Computed values

- 1T-vanadium disulfide: r2SCAN+rVV10 lattice constant a 3.256 Å, lattice constant c 5.749 Å, density 3.621 g/cm³, mean distance to the nearest neighbour 2.357 Å, mean distance from V to its 6 nearest neighbours 2.357 Å [experiment: a = 3.29, c = 5.66 Å (octahedral, metal-rich sample)]
- ScRuCoIn (F$\bar{4}$3m, cubic): DFT-PBEsol formation energy -0.2 eV/atom